According to r2SCAN+rVV10, rhombohedral Na2SrHgBr6 (No. 146) has a ΔE(VB1–VB2) of 0.00 eV.
At the DFT-r2SCAN level, triclinic Rb2(O2)F6 (No. 1) shows a ΔE(VB1–VB2) of 0.30 eV.